{"formula": "free-standing 2H-WSe2 monolayer with La at the W site", "xc": "r²SCAN+rVV10+SOC", "remark": "such values missed their lab check", "transition level above valence band (0/-1) [eV]": 0.58, "transition level below conduction band (0/-1) [eV]": 0.83, "transition level relative to the vacuum level (0/-1) [eV]": -4.51, "transition level above valence band (-1/-2) [eV]": 1.41, "transition level below conduction band (-1/-2) [eV]": 0.00, "transition level relative to the vacuum level (-1/-2) [eV]": -3.68}
{"formula": "indium gallium zinc oxide (ZnInGaO4)", "sg": "R3m", "case": "Mn atom occupying a Ga lattice site", "xc": "r²SCAN with HSE06 band edges", "remark": "less sure for a partly filled d or f shell; the host's gap may be too narrow; this method missed its lab check", "transition level above valence band (+1/0) [eV]": 1.03, "transition level below conduction band (+1/0) [eV]": 1.99}
{"formula": "ordered Hf0.5Zr0.5O2", "sg": "Cmmm", "case": "W interstitial defect", "xc": "r²SCAN with HSE06 band edges", "remark": "a lower state may be missing; spin-orbit coupling matters here, and is left out; less sure for a partly filled d or f shell; the host's gap may be too narrow", "transition level above valence band (+3/+2) [eV]": 3.10, "transition level below conduction band (+3/+2) [eV]": 2.20, "transition level above valence band (+2/+1) [eV]": 3.57, "transition level below conduction band (+2/+1) [eV]": 1.73, "transition level above valence band (+1/0) [eV]": 3.92, "transition level below conduction band (+1/0) [eV]": 1.38}
{"formula": "monoclinic hafnium oxide", "sg": "P21/c", "case": "Ru interstitial defect, N↑ − N↓ equivalent to 0 μB at q = 0 and 1 μB at q = -1, higher-lying local minimum at q = -1", "xc": "HISS", "remark": "one charge is never the lowest (negative U); this method missed its lab check", "transition level above valence band (0/-1) [eV]": 6.26, "transition level below conduction band (0/-1) [eV]": 0.31}
{"formula": "interstitially incorporated Cu in amorphous Y2Si2O7", "case": "ensemble mean over amorphous models, lowest-energy site in each", "xc": "r²SCAN+rVV10 on r²SCAN geometries", "remark": "not checked against measurements; a learned potential made the glass", "transition level above valence band (+2/+1) [eV]": 1.56, "transition level above valence band (+1/-1) [eV]": 3.41}
{"formula": "rhombohedral YOF", "sg": "R-3m", "case": "La on Y's site", "xc": "DD-RSH-CAM", "remark": "the carriers may be the host's own; less sure for a partly filled d or f shell; a charge may not be stable; the host's gap may be too wide", "transition level above valence band (0/-1) [eV]": 7.42, "transition level below conduction band (0/-1) [eV]": 1.10}
{"formula": "2H-molybdenum disulfide", "sg": "P63/mmc", "case": "Ti atom occupying a Mo lattice site", "xc": "r²SCAN+rVV10 with HSE06 band edges", "remark": "not converged with the cell's size; less sure for a partly filled d or f shell; this method missed its lab check", "transition level above valence band (0/-1) [eV]": 0.40, "transition level below conduction band (0/-1) [eV]": 1.08}
{"formula": "alpha-tellurium dioxide", "case": "F atom occupying an O lattice site", "xc": "DD-RSH-CAM", "remark": "the host's gap may be too wide; this method missed its lab check", "transition level above valence band (+1/-1) [eV]": 3.20, "transition level below conduction band (+1/-1) [eV]": 1.73}
{"formula": "B-tantalum pentoxide", "case": "Cu atom occupying a Ta lattice site", "xc": "r²SCAN with HSE06 band edges", "remark": "less sure for a partly filled d or f shell; the carriers may be the host's own; a charge may not be stable; the host's gap is unsure; this method missed its lab check", "transition level above valence band (+4/+3) [eV]": 0.42, "transition level below conduction band (+4/+3) [eV]": 4.32}
{"formula": "alpha-quartz silica", "sg": "P3221", "case": "defect pair of the O vacancy and a S atom occupying an O lattice site, N↑ − N↓ equivalent to 1 μB at q = -1 and 0 μB at q = -2, higher-lying local minimum at q = -2", "xc": "r2SCAN meta-GGA", "remark": "the same atoms are lower as another defect; one charge would lose its carrier to a band; this method missed its lab check", "transition level above valence band (-1/-2) [eV]": 6.98, "transition level below conduction band (-1/-2) [eV]": -0.37}
{"formula": "tetragonal PbTiO3", "sg": "P4mm", "case": "interstitial N", "xc": "G0W0@r²SCAN + r²SCAN relaxation energies", "remark": "a lower state may be missing; the host's gap is unsure; not converged with the cell's size; not checked against measurements", "transition level above valence band (0/-1) [eV]": 1.72}
{"formula": "alpha-alumina", "case": "P interstitial defect", "xc": "G0W0@r²SCAN + r²SCAN relaxation energies", "remark": "a lower state may be missing; not converged with the cell's size; the host's gap may be too narrow; not checked against measurements", "transition level above valence band (+1/-1) [eV]": 6.45, "transition level above valence band (-1/-3) [eV]": 7.76}